Computed values

Ge3SnC4 (space group Pm) was studied in r²SCAN, where its volume equals 14.2 Å³/atom.

Within HSE06, Cu₂LaP₂ (space group I4/mmm) is found to have an energy of formation of -0.82 eV/atom.

Within LAK, Au₂SiTe₃ (space group Cmc2₁) (remark: doubtful: it includes the strain energy of another functional's geometry) is found to have an energy of formation of -0.10 eV/atom.

Ni₅V (space group C2/m) (uniaxially strained by +1.5% along [001], zero transverse strain) was studied in r²SCAN, where its lowest optical phonon at the zone centre (negative if imaginary) equals 177.4 cm⁻¹.

Within PBEsol, CaTl2SiSe4 (space group I-42m) is found to have an energy of formation of -0.79 eV/atom.

ordered Si₀.₅Ge₀.₁₂₅Sn₀.₃₇₅ (space group P2) was studied in HSE12s, where its bulk modulus equals 70 GPa.

Within HISS, Hf5ZrO6 (space group P-6) (+3% shear strain between [1-100] and [0001]) (remark: doubtful) is found to have a theoretical band gap of 0.30 eV.

Within LAK, InSbSe₂ (space group R-3m) is found to have a theoretical band gap of 0.00 eV.